Compound, Space group, System, Method, Work function Φ [eV]
ZnNi₂Y₃(101) surface, P4/mmm, 9.7 Å slab, HISS, 3.44